Compound; Symmetry; Case; Functional; Remark; Isotropic hyperfine constant a(²⁹Si) [MHz]; Anisotropic ²⁹Si hyperfine constant b (A∥ = a + 2b) [MHz]
4H-silicon carbide; P6₃mc; Au interstitial defect (Auᵢ), 4H polytype, charge +2, spin 1/2, about Cs symmetry, nucleus: Si with 4 C at 1.84 to 1.90 Å, 1 Au at 2.31 Å and 5 Si at 2.40 to 2.49 Å, part of the defect, 3.72 Å from the atom with the most spin; HSE06 hybrid DFT; the isotropic part lacks core polarization; -14.2; -1.57
silicon-I; -; Mn–Ga defect pair (Mnᵢ–Ga_Si), charge 0, spin 2, about Cs symmetry, nucleus: Si with 3 Si at 2.34 to 2.39 Å, 1 Ga at 2.45 Å and 1 Mn at 2.77 Å, 2.77 Å from the atom with the most spin; DD-PBE0 on HSE06 geometries; the isotropic part lacks core polarization; -6.12; -1.03